First-principles data

At the DFT (r2SCAN) level, CaAgZnIn (space group F-43m) shows a CIE 1976 lightness of 89, a redness (a*) of 1, a CIE b* of 11 and a CIELAB chroma C* of 11.
At the r2SCAN+U level, Sr4CoSbO8 (space group Cmmm) shows a dE_g/dP of -2.0 meV/GPa, a calculated V(dE_g/dV) of 0.24 eV, a calculated V(∂Eg^dir/∂V) of 0.18 eV, a logarithmic volume derivative of the magnetic moment of 0.03 and a modulus of hydrostatic compression of 117 GPa.